Calculated properties

Calculations on KMn₃ [P6₃/mmc, No. 194] (double counting: fixed, bands: r2scan, kelvin: 600) with r2SCAN+DMFT at 600 K with a fixed double counting, paramagnetic, with an assumed rate for phonons yield a dc resistivity ρ at T = 600 K (DMFT) of 289 uOhm cm.

Calculations on KBa₂HfTe₅ [Cmcm, No. 63] with r2SCAN+rVV10 yield a transparency bandwidth above the lowest plasmon energy of 0.00 eV, a photon-energy span of the hyperbolic band of 1.37 eV, a chroma C* of 9, a L* colour parameter of 61, an a* (+ red, − green) of -8 and a b* component in CIE L*a*b* color space of -3.

Calculations on a (130) slab of VW [Cmmm, No. 65] with PBEsol yield an E_surf of 3.54 J/m^2.

With r2SCAN+D4, we obtain for cinnabar-type HgTe a net magnetization of 0.00 μB per atom.